Calculated properties

1. BaSrSi4 in P6/mmm: HSE06 N(E) within ~0.4 eV of EF 0.425 states/eV per atom
2. Ta3NbMo2 in I4/mmm, I4/mmm order with 56% unlike pairs: optB88-vdW N(E) within ~0.4 eV of EF 1.004 states/eV per atom
3. ReMo3SSe7 in Pm: vdW-DF2 N(E) within ~0.4 eV of EF 0.346 states/eV per atom
4. RbMnC3N3 in Fm-3m, #225: MN15-L N(E) within ~0.4 eV of EF 0.213 states/eV per atom, spin polarization near the Fermi level -100 %, maximum site-projected spin moment 1.778 μ_B